DFT results

an In vacancy near the interface of In0.5Ga0.5As strained in-plane to the InP(001) lattice (8.1 Å from interface 1 on the In0.5Ga0.5As side, site with 4 As neighbors) was studied in HSE06 (remark: one site in one model; a metastable level; the defect moves or rebonds away from this site; this method missed its lab check; includes rebonding), where its ε_vert(0→-1) − E_VBM(In0.5Ga0.5As) equals 0.85 eV, its E_rel (q: 0 → -1, after the vertical transition) equals 0.56 eV and its 1D configuration coordinate offset ΔQ, charge states 0/-1 equals 22.4 amu^½ Å.